Q: What does r²SCAN+rVV10 give for a freestanding (211)-oriented antipolar Pbca HfO2 thin film with a thickness of 5 cation layers (+1.5% biaxially strained bare slab, indexed to a 10.0 × 5.2 × 5.0 Å cell) (remark: not checked against measurements; it may have no barrier to the lower form; only metastable)?
A: The σ_surf along the 7.36 Å cell vector (tension-positive convention) is 3.48 N/m, the transverse surface stress (90° to the 7.36 Å cell axis, tensile > 0) is 3.73 N/m and the shear surface stress along the 7.36 Å cell edge (absolute value) is 0.00 N/m.